Computed values

We ran r²SCAN+U on colquiriite-type CrCaLiF₆ and found that its modulus of rigidity (G) is 34.0 GPa, its Young's modulus E is 87.8 GPa, its Poisson ratio (ν) is 0.29, its ρ is 3.23 g/cm3, its bulk modulus of elasticity is 70.7 GPa and its universal anisotropy is 1.1.
When Ni5Cu2Al [I4/mmm] is calculated with r2SCAN meta-GGA, the modulus of rigidity (G) is 82.4 GPa, the Young's modulus E is 217 GPa, the Poisson ratio (ν) is 0.32, the ρ is 8.49 g/cm3, the bulk modulus of elasticity is 195 GPa and the universal anisotropy is 1.7.
When RuAg₂BaF₈ [P2/m] is calculated with r2SCAN meta-GGA, the modulus of rigidity (G) is 13.2 GPa, the Young's modulus E is 35.9 GPa, the Poisson ratio (ν) is 0.36, the ρ is 5.33 g/cm3, the bulk modulus of elasticity is 34.7 GPa and the universal anisotropy is 2.2.
We ran r²SCAN+U on Mo₂Sm₂O₇ [I4₁/a] and found that its modulus of rigidity (G) is 89.1 GPa, its Young's modulus E is 232 GPa, its Poisson ratio (ν) is 0.30, its ρ is 7.08 g/cm3, its bulk modulus of elasticity is 195 GPa and its universal anisotropy is 0.00.
When Fe₂HoB₂ [I4/mmm] is calculated with r2SCAN meta-GGA, the modulus of rigidity (G) is 96.3 GPa, the Young's modulus E is 237 GPa, the Poisson ratio (ν) is 0.23, the ρ is 8.57 g/cm3, the bulk modulus of elasticity is 131 GPa and the universal anisotropy is 2.5.
When La₈P₃Te₄Se [R-3m] is calculated with r²SCAN+rVV10, the modulus of rigidity (G) is 37.7 GPa, the Young's modulus E is 95.4 GPa, the Poisson ratio (ν) is 0.26, the ρ is 6.08 g/cm3, the bulk modulus of elasticity is 67.7 GPa and the universal anisotropy is 1.7.
We ran r²SCAN+rVV10 on BiSr₅As₂ [I4/mcm] and found that its modulus of rigidity (G) is 26.0 GPa, its Young's modulus E is 62.2 GPa, its Poisson ratio (ν) is 0.20, its ρ is 4.90 g/cm3, its bulk modulus of elasticity is 34.2 GPa and its universal anisotropy is 0.10.
When RuW₂Ta₃ [P4/mmm] is calculated with r2SCAN meta-GGA, the modulus of rigidity (G) is 101 GPa, the Young's modulus E is 268 GPa, the Poisson ratio (ν) is 0.33, the ρ is 17 g/cm3, the bulk modulus of elasticity is 265 GPa and the universal anisotropy is 0.16.
We ran r2SCAN meta-GGA on LaAgZn2Al [Imm2] and found that its modulus of rigidity (G) is 30.7 GPa, its Young's modulus E is 81.3 GPa, its Poisson ratio (ν) is 0.32, its ρ is 6.55 g/cm3, its bulk modulus of elasticity is 76.9 GPa and its universal anisotropy is 0.73.
When SnRhSm [P-62m] is calculated with r2SCAN meta-GGA, the modulus of rigidity (G) is 30.9 GPa, the Young's modulus E is 84.8 GPa, the Poisson ratio (ν) is 0.37, the ρ is 9.50 g/cm3, the bulk modulus of elasticity is 112 GPa and the universal anisotropy is 3.0.
We ran r2SCAN meta-GGA on TiPt6Al [P4/mmm] and found that its modulus of rigidity (G) is 103 GPa, its Young's modulus E is 273 GPa, its Poisson ratio (ν) is 0.32, its ρ is 17.4 g/cm3, its bulk modulus of elasticity is 252 GPa and its universal anisotropy is 0.23.
When MgRh5Al4 [P4/mmm] is calculated with r2SCAN meta-GGA, the modulus of rigidity (G) is 113 GPa, the Young's modulus E is 283 GPa, the Poisson ratio (ν) is 0.25, the ρ is 7.97 g/cm3, the bulk modulus of elasticity is 190 GPa and the universal anisotropy is 0.00.